- InP: HSE06 largest eigenvalue of the κ$_{l}$ tensor at room temperature (HSE06 + BTE) 81.54 W/m·K
- ilmenite-type TiMnO$_{3}$, temperature: 300: HSE06 (remark: without scattering by spins) largest eigenvalue of the κ$_{l}$ tensor at room temperature (HSE06 + BTE) 7.43 W/m·K, average isotopically pure lattice thermal conductivity at room temperature (BTE, HSE06) 7.07 W/m·K, lattice contribution to the a-axis thermal conductivity at room temperature (HSE06 + BTE) 7.43 W/m·K, κ$_{L}$ along b at room temperature (BTE, HSE06) 7.43 W/m·K, lattice thermal conductivity along the c axis at room temperature (BTE, HSE06) 6.32 W/m·K
- SnIn$_{2}$ZnO$_{6}$ (Ibca), temperature: 300: HSE06 largest eigenvalue of the κ$_{l}$ tensor at room temperature (HSE06 + BTE) 5.34 W/m·K, average isotopically pure lattice thermal conductivity at room temperature (BTE, HSE06) 5.22 W/m·K, Γ$_{4ph}$/Γ$_{total}$ of heat-carrying modes (300 K, BTE, HSE06) 7.3 %, phonon mean free path at 50% cumulative lattice thermal conductivity at room temperature (BTE, HSE06) 59.9 nm, lattice contribution to the a-axis thermal conductivity at room temperature (HSE06 + BTE) 5.10 W/m·K, κ$_{L}$ along b at room temperature (BTE, HSE06) 5.19 W/m·K
- ZrMgN$_{2}$ (I4$_{1}$/amd): HSE06 largest eigenvalue of the κ$_{l}$ tensor at room temperature (HSE06 + BTE) 13.56 W/m·K, relative increase in HSE06 κ$_{ph}$ at room temperature with all elements monoisotopic 2.19 %
- Ba4OF6 (P42/nmc), temperature: 300: HSE06 largest eigenvalue of the κ$_{l}$ tensor at room temperature (HSE06 + BTE) 3.25 W/m·K, average isotopically pure lattice thermal conductivity at room temperature (BTE, HSE06) 3.09 W/m·K, Γ$_{4ph}$/Γ$_{total}$ of heat-carrying modes (300 K, BTE, HSE06) 6.3 %, phonon mean free path at 50% cumulative lattice thermal conductivity at room temperature (BTE, HSE06) 39.5 nm, lattice contribution to the a-axis thermal conductivity at room temperature (HSE06 + BTE) 3.25 W/m·K, κ$_{L}$ along b at room temperature (BTE, HSE06) 3.25 W/m·K
- Sc$_{2}$SeO$_{6}$ (P2$_{1}$2$_{1}$2$_{1}$), temperature: 300: HSE06 largest eigenvalue of the κ$_{l}$ tensor at room temperature (HSE06 + BTE) 3.03 W/m·K, average isotopically pure lattice thermal conductivity at room temperature (BTE, HSE06) 2.89 W/m·K, Γ$_{4ph}$/Γ$_{total}$ of heat-carrying modes (300 K, BTE, HSE06) 6.5 %, phonon mean free path at 50% cumulative lattice thermal conductivity at room temperature (BTE, HSE06) 16.3 nm, lattice contribution to the a-axis thermal conductivity at room temperature (HSE06 + BTE) 3.03 W/m·K, κ$_{L}$ along b at room temperature (BTE, HSE06) 2.65 W/m·K
- InCo$_{4}$AgSe$_{8}$ (F-43m): HSE06 largest eigenvalue of the κ$_{l}$ tensor at room temperature (HSE06 + BTE) 8.43 W/m·K
- CaSO$_{3}$ (R-3), temperature: 300: HSE06 largest eigenvalue of the κ$_{l}$ tensor at room temperature (HSE06 + BTE) 2.34 W/m·K, average isotopically pure lattice thermal conductivity at room temperature (BTE, HSE06) 1.99 W/m·K, Γ$_{4ph}$/Γ$_{total}$ of heat-carrying modes (300 K, BTE, HSE06) 21.6 %, phonon mean free path at 50% cumulative lattice thermal conductivity at room temperature (BTE, HSE06) 16.2 nm, lattice contribution to the a-axis thermal conductivity at room temperature (HSE06 + BTE) 1.81 W/m·K, κ$_{L}$ along b at room temperature (BTE, HSE06) 1.81 W/m·K
- BeZn$_{2}$MgO$_{4}$ (Pmn2$_{1}$), temperature: 300: HSE06 largest eigenvalue of the κ$_{l}$ tensor at room temperature (HSE06 + BTE) 24.14 W/m·K, average isotopically pure lattice thermal conductivity at room temperature (BTE, HSE06) 23.41 W/m·K, Γ$_{4ph}$/Γ$_{total}$ of heat-carrying modes (300 K, BTE, HSE06) 4.0 %, phonon mean free path at 50% cumulative lattice thermal conductivity at room temperature (BTE, HSE06) 134.2 nm, lattice contribution to the a-axis thermal conductivity at room temperature (HSE06 + BTE) 24.14 W/m·K, κ$_{L}$ along b at room temperature (BTE, HSE06) 19.27 W/m·K
- Hf2(CN2)N2 (P-3m1): HSE06 largest eigenvalue of the κ$_{l}$ tensor at room temperature (HSE06 + BTE) 3.44 W/m·K
- V$_{2}$MnO$_{5}$ (Cmcm), temperature: 300: HSE06 (remark: without scattering by spins) largest eigenvalue of the κ$_{l}$ tensor at room temperature (HSE06 + BTE) 6.86 W/m·K, average isotopically pure lattice thermal conductivity at room temperature (BTE, HSE06) 5.22 W/m·K, lattice contribution to the a-axis thermal conductivity at room temperature (HSE06 + BTE) 6.86 W/m·K, κ$_{L}$ along b at room temperature (BTE, HSE06) 3.58 W/m·K, lattice thermal conductivity along the c axis at room temperature (BTE, HSE06) 5.20 W/m·K
- V$_{2}$CaO$_{6}$ (C2/m), temperature: 300: HSE06 largest eigenvalue of the κ$_{l}$ tensor at room temperature (HSE06 + BTE) 5.70 W/m·K, average isotopically pure lattice thermal conductivity at room temperature (BTE, HSE06) 3.56 W/m·K, Γ$_{4ph}$/Γ$_{total}$ of heat-carrying modes (300 K, BTE, HSE06) 28.1 %, phonon mean free path at 50% cumulative lattice thermal conductivity at room temperature (BTE, HSE06) 4.3 nm, lattice contribution to the a-axis thermal conductivity at room temperature (HSE06 + BTE) 2.00 W/m·K, κ$_{L}$ along b at room temperature (BTE, HSE06) 5.70 W/m·K
- GaMg$_{2}$PN$_{4}$ (Pmn2$_{1}$): HSE06 largest eigenvalue of the κ$_{l}$ tensor at room temperature (HSE06 + BTE) 50.54 W/m·K
- CaCd7O8 (P-6m2): HSE06 largest eigenvalue of the κ$_{l}$ tensor at room temperature (HSE06 + BTE) 17.26 W/m·K
- kesterite ZnAg$_{2}$GeS$_{4}$, temperature: 300: HSE06 largest eigenvalue of the κ$_{l}$ tensor at room temperature (HSE06 + BTE) 1.15 W/m·K, average isotopically pure lattice thermal conductivity at room temperature (BTE, HSE06) 1.10 W/m·K, Γ$_{4ph}$/Γ$_{total}$ of heat-carrying modes (300 K, BTE, HSE06) 29.7 %, phonon mean free path at 50% cumulative lattice thermal conductivity at room temperature (BTE, HSE06) 32.9 nm, lattice contribution to the a-axis thermal conductivity at room temperature (HSE06 + BTE) 1.15 W/m·K, κ$_{L}$ along b at room temperature (BTE, HSE06) 1.15 W/m·K
- As$_{2}$Se$_{3}$ (P2$_{1}$/c), temperature: 300: HSE06+D3 largest eigenvalue of the κ$_{l}$ tensor at room temperature (HSE06 + BTE) 3.53 W/m·K, average isotopically pure lattice thermal conductivity at room temperature (BTE, HSE06) 2.25 W/m·K, Γ$_{4ph}$/Γ$_{total}$ of heat-carrying modes (300 K, BTE, HSE06) 7.2 %, phonon mean free path at 50% cumulative lattice thermal conductivity at room temperature (BTE, HSE06) 18.8 nm, lattice contribution to the a-axis thermal conductivity at room temperature (HSE06 + BTE) 2.17 W/m·K, κ$_{L}$ along b at room temperature (BTE, HSE06) 0.95 W/m·K [experiment: As2Se3 (phase not stated): thermal conductivity 1.4 W/(m K) (polycrystal, 300 K, approximate value)]
- MnO₄W (P2/c), temperature: 300: HSE06 (remark: without scattering by spins) largest eigenvalue of the κ$_{l}$ tensor at room temperature (HSE06 + BTE) 6.41 W/m·K, average isotopically pure lattice thermal conductivity at room temperature (BTE, HSE06) 4.40 W/m·K, lattice contribution to the a-axis thermal conductivity at room temperature (HSE06 + BTE) 4.12 W/m·K, κ$_{L}$ along b at room temperature (BTE, HSE06) 2.67 W/m·K, lattice thermal conductivity along the c axis at room temperature (BTE, HSE06) 6.36 W/m·K
- Mg$_{2}$Si$_{5}$N$_{8}$ (Cc): HSE06 largest eigenvalue of the κ$_{l}$ tensor at room temperature (HSE06 + BTE) 13.75 W/m·K
- CF-type Al$_{2}$CaO$_{4}$: HSE06 largest eigenvalue of the κ$_{l}$ tensor at room temperature (HSE06 + BTE) 21.46 W/m·K
- PtSeO$_{4}$ (P4$_{2}$/m): HSE06 largest eigenvalue of the κ$_{l}$ tensor at room temperature (HSE06 + BTE) 16.71 W/m·K
- chalcopyrite AgGaS2 (I-42d), temperature: 300: HSE06 largest eigenvalue of the κ$_{l}$ tensor at room temperature (HSE06 + BTE) 1.54 W/m·K, average isotopically pure lattice thermal conductivity at room temperature (BTE, HSE06) 1.49 W/m·K, Γ$_{4ph}$/Γ$_{total}$ of heat-carrying modes (300 K, BTE, HSE06) 28.0 %, phonon mean free path at 50% cumulative lattice thermal conductivity at room temperature (BTE, HSE06) 47.3 nm, lattice contribution to the a-axis thermal conductivity at room temperature (HSE06 + BTE) 1.54 W/m·K, κ$_{L}$ along b at room temperature (BTE, HSE06) 1.54 W/m·K [experiment: thermal conductivity 1.5 W/(m K) (in the basal plane, 293 K)]
- Al$_{4}$CdAs$_{4}$S (R3m): HSE06 largest eigenvalue of the κ$_{l}$ tensor at room temperature (HSE06 + BTE) 25.28 W/m·K
- delafossite ScAgO$_{2}$, temperature: 300: HSE06 largest eigenvalue of the κ$_{l}$ tensor at room temperature (HSE06 + BTE) 32.86 W/m·K, average isotopically pure lattice thermal conductivity at room temperature (BTE, HSE06) 25.41 W/m·K, Γ$_{4ph}$/Γ$_{total}$ of heat-carrying modes (300 K, BTE, HSE06) 14.8 %, phonon mean free path at 50% cumulative lattice thermal conductivity at room temperature (BTE, HSE06) 61.3 nm, lattice contribution to the a-axis thermal conductivity at room temperature (HSE06 + BTE) 21.43 W/m·K, κ$_{L}$ along b at room temperature (BTE, HSE06) 21.43 W/m·K
- thortveitite-type In$_{2}$Si$_{2}$O$_{7}$: HSE06 largest eigenvalue of the κ$_{l}$ tensor at room temperature (HSE06 + BTE) 10.71 W/m·K